DFT results

- H-terminated Si(100)-(2×1) (one H per dimer atom), ordered monolayer of the alkene C8H8 (Si-H* + R-CH=CH2 → Si-CH2CH2R*, R = phenyl), 3.38 × 10¹⁴ molecules/cm², 2 per cell: rev-vdW-DF2 (remark: this kind of calculation missed its lab check) monolayer thickness (from the uncoated surface's top atom to the molecules', not counting H) 6.7 Å
- tetragonal HfO2, Ni_i, dopant-favourable growth limit, μ_Ni − μ_Ni(elemental) = 0 eV: r²SCAN with HSE06 band edges (remark: a lower state may be missing; not checked against measurements) formation energy with Fermi level at valence band top (charge +4) -7.30 eV, formation energy with Fermi level at valence band top (charge +3) -5.51 eV, formation energy with Fermi level at valence band top (charge +2) -3.66 eV, formation energy with Fermi level at valence band top (charge +1) -0.06 eV, formation energy with Fermi level at valence band top (charge 0) 4.61 eV, formation energy with Fermi level at valence band top (charge -1) 9.85 eV